Calculated properties

1. BeHg4Se5 in I-4, no. 82: HSE06 hybrid DFT computed smallest direct gap 0.584 eV